Simulation summary

Crystal, Symmetry, Theory, Result
Y2Sc2BCl5, C2/m, r2SCAN, interband contribution to ε2 at 3 eV 2.3; interband contribution to ε2 at 5 eV 3.4
K2MnBr4Cl2, I4/mmm, HSE06, largest sphere-integrated Mn moment magnitude 3.35 μB
NbV3Se2S6, Pmm2, r2SCAN+rVV10, Nb 4d projected DOS at the Fermi level (states/eV per Nb atom) 0.53; V 3d projected DOS at the Fermi level (states/eV per V atom) 0.16; Se 4p projected DOS at the Fermi level (states/eV per Se atom) 0.012; S 3p projected DOS at the Fermi level (states/eV per S atom) 0.046
Ca8Ir2Pt, Cm, r2SCAN, density of states at the Fermi energy including spin-orbit interaction 0.63 per eV per atom; atomization energy per atom with SOC 3.50 eV per atom